{"formula": "Pd2PtAl6", "sg": "P-3m1", "xc": "r²SCAN", "net magnetic moment μ [μ_B/atom]": 0.00}
{"formula": "tetragonal HgCdI₄", "sg": "P4̄m2", "xc": "r²SCAN", "net magnetic moment μ [μ_B/atom]": 0.00}
{"formula": "LuPd3Se4", "sg": "Pm-3n", "xc": "r²SCAN", "net magnetic moment μ [μ_B/atom]": 0.00}
{"formula": "orthorhombic LaSc₂CrTe₆", "sg": "Cmc2₁", "xc": "HSE", "net magnetic moment μ [μ_B/atom]": 0.30}
{"formula": "trigonal GeSi₈As₇", "sg": "P3̄m1", "xc": "r²SCAN", "net magnetic moment μ [μ_B/atom]": 0.00}
{"formula": "orthorhombic Cd₄TeSe₃", "sg": "Pmm2", "xc": "r²SCAN+rVV10", "net magnetic moment μ [μ_B/atom]": 0.00}
{"formula": "orthorhombic Mg₂In₂O₅", "sg": "Cmcm", "xc": "HSE", "net magnetic moment μ [μ_B/atom]": 0.00}
{"formula": "cubic Fe₅Co₇Si₄", "sg": "P4̄3m", "xc": "r²SCAN", "net magnetic moment μ [μ_B/atom]": 1.44}